Calculated properties

r2SCAN on r2SCAN+rVV10 geometries gives an N atom (bonded to 4 Al of the surface) of reacted NF3 (split into N (on Al) and 3 × F (on Al)) on clean Al(111) (surface coverage 0.91 nm⁻²) (remark: other products may be lower) a N Bader charge (ground state) of -2.43 e, a Bader charge of N with the core hole (hole charge included) of -1.86 e and a Bader electrons gained by the adsorbate upon core-hole creation (overestimates the charge transfer) of 0.43. r²SCAN gives C on B's site next to a vacancy of B in h-BN [P63/mmc] (at the measured lattice, charge -2, atom: N with 1 C at 1.28 Å and 1 B at 1.41 Å, 1.3 Å from the defect) a net Bader charge on N in the ground state of -1.67 e and a change in N Bader charge relative to the perfect crystal of 0.55 e. r²SCAN gives N replacing O adjacent to Y replacing La in hexagonal lanthanum(III) oxide [P-3m1, trigonal] (charge -1, on the O site with 6 La at 2.73 Å, atom: N with 1 Y at 2.60 Å, 5 La at 2.64 to 2.79 Å and 6 O at 3.10 to 3.23 Å, part of the defect) a net Bader charge on N in the ground state of -1.84 e. r2SCAN on r2SCAN+rVV10 geometries gives an N atom (in C5H16NSi2; bonded to H and 2 Si, and to Si of the surface; donating an H bond to N) of reacted SiMe3(NHSiMe3) (split into C5H16NSi2 (on N and Si) and CH3 (on Si)) on bare (0001) face of beta-Si<sub>3</sub>N<sub>4</sub> (surface coverage 0.67 nm⁻²) (remark: the surface is metastable, as it has a lower form; other products may be lower) a N Bader charge (ground state) of -2.11 e, a Bader charge of N with the core hole (hole charge included) of -1.67 e and a Bader electrons gained by the adsorbate upon core-hole creation (overestimates the charge transfer) of 0.23. r²SCAN gives Al replacing Ga adjacent to Sc replacing Ga in wurtzite gallium(III) nitride (q = 0) a QTAIM charge of a single N atom 1.2 Å away from the defect centre of -1.86 e, a QTAIM charge of a single N atom 2.0 Å away from the defect centre of -1.82 e, an avg. Bader charge (2 N sites, 2.6 Å from defect center) of -1.67 e, an avg. Bader charge (2 Ga sites, 2.8 Å from defect center) of 1.61 e, an avg. Bader charge (2 N sites, 3.0 Å from defect center) of -1.81 e and a QTAIM charge of a single N atom 3.5 Å away from the defect centre of -1.67 e. r2SCAN on r2SCAN+rVV10 geometries predicts that an N atom (bonded to 2 C and Zr) of intact adsorbed ZrCp(NMe2)3 on p(2×2) asymmetric-dimer reconstruction of clean Ge(100) (surface coverage 0.78 nm⁻²) has a N Bader charge (ground state) of -1.28 e. r2SCAN on r2SCAN+rVV10 geometries gives an N atom (in C8H24N4Ta; bonded to 2 C and Ta; one of 4 alike) of the adsorbed product of the step O-H* + Ta(NMe2)5 → O-Ta(NMe2)4* + HNMe2 on hydroxylated (001) surface of anatase TiO<sub>2</sub> with 4.7 terminal OH groups per nm² (surface coverage 0.78 nm⁻²) (remark: the real surface's full reconstruction is left out; the product may have lower forms) a N Bader charge (ground state) of -1.25 e, a Bader charge of N with the core hole (hole charge included) of -1.18 e, a Bader electrons gained by the adsorbate upon core-hole creation (overestimates the charge transfer) of 0.13 and an initial-state N 1s CLS range over like atoms (max − min) of 0.61 eV. r2SCAN on r2SCAN+rVV10 geometries gives a surface N atom (bonded to 2 H and 3 Ti; donating 2 H bonds to N; 0.2 Å above the adsorbate-free surface's top heavy atom) beside adsorbed atomic H on (111) surface of TiN with a full NH overlayer where the next nitrogen layer would lie (surface coverage 1.08 nm⁻²) (remark: an idealized termination; the hole is probably overscreened in this small cell) a Bader charge of N with the core hole (hole charge included) of -1.40 e.